Q: What does DFT-LDA give for tiemannite (HgSe) (-2.4% (111) biaxial strain)?
A: The energy relative to the unstrained structure is 8.945 meV/atom and the ⟨σ_∥⟩ (tension positive) is -2.115 GPa.

Q: What does SevenNet-0 (machine-learned potential) give for TaNb2C3 (Immm) ((001) biaxial strain, ε_∥ = +1.5%, ε_⊥ = 0)?
A: The energy relative to the unstrained structure is 10.32 meV/atom and the ⟨σ_∥⟩ (tension positive) is 9.433 GPa.